Calculated properties

orthorhombic Al<sub>2</sub>Ta [Cmcm] was studied in DFT-r2SCAN, where its mean Bader basin volume (Ta) equals 21.8 Å³ and its mean Bader basin volume (Al) equals 13.3 Å³.

triclinic RbAuS<sub>2</sub>O<sub>8</sub> [P-1] was studied in r2SCAN shifted to the HSE06 gap, where its onset of direct absorption at 1 per μm equals 3.79 eV, its theoretical onset above band gap equals 0.35 eV, its onset of direct absorption at 10 per μm equals 3.95 eV, its direct absorption at 589 nm equals 0.00 per μm and its efficiency of an ideal solar cell 0.5 μm thick by direct absorption equals 0.4 %.

orthorhombic CuYTe<sub>2</sub> [Pnma] was studied in r2SCAN+rVV10, where its electron mass (along b) equals 0.29 m_e, its electron mass (along a) equals 0.64 m_e and its electron mass (along c) equals 4.3 m_e.

Within DFT-r2SCAN, trigonal Ga<sub>2</sub>Ru<sub>3</sub>Sc [P-3m1] is found to have a formation energy of -0.49 eV per atom.